Computed values

- Ca3MgPd8 (P1), neutral Ca vacancy (next to 3 Ca, 1 Mg and 12 Pd), 36-atom cell, from the pure elements: PBEsol formation energy 2.48 eV